First-principles data

Task: estimate the r²SCAN result for the W-Mn compound WMn₂ (P6₃/mmc).
Answer: occupation n_5d per W atom 5.1, occupied W 5d band center relative to the Fermi level -2.56 eV, occupation n_3d per Mn atom 5.8 and occupied Mn 3d band center relative to the Fermi level -2.77 eV

Q: What does r²SCAN give for the Mn-Cu-In compound MnCu₄In (P6₃mc)?
A: The occupation n_3d per Mn atom is 5.5, the occupied Mn 3d band center relative to the Fermi level is -3.55 eV, the occupation n_3d per Cu atom is 9.8, the occupied Cu 3d band center relative to the Fermi level is -3.15 eV, the occupation n_5s per In atom is 1.3 and the occupied In 5s band center relative to the Fermi level is -6.40 eV.

Task: estimate the r²SCAN result for lithium barium silver arsenide (LiBaAgAs₂) (I4̄m2).
Answer: occupation n_5p per Ba atom 6.0, occupied Ba 5p band center relative to the Fermi level -14.10 eV, occupation n_4d per Ag atom 9.8, occupied Ag 4d band center relative to the Fermi level -5.31 eV, occupation n_4s per As atom 1.7 and occupied As 4s band center relative to the Fermi level -11.15 eV

Task: estimate the r²SCAN result for calcium gallium germanide (Ca₂Ga₂Ge) (C2/m).
Answer: occupation n_4s per Ga atom 1.3, occupied Ga 4s band center relative to the Fermi level -6.30 eV, occupation n_4p per Ga atom 2.6, occupied Ga 4p band center relative to the Fermi level -2.56 eV, occupation n_4s per Ge atom 1.4 and occupied Ge 4s band center relative to the Fermi level -8.95 eV